orthorhombic ordered AlSe₀.₅S₀.₅ [Pmn2₁], uniaxially strained by +1.6% along [100] / HSE06@PBE / theoretical direct band gap: 2.425 eV
2H-SiC [P63mc], +2% biaxial strain in the (11-20) plane / GFN1-xTB (tight binding) / lowest zone-center optical phonon frequency (negative if imaginary): 236.1 cm-1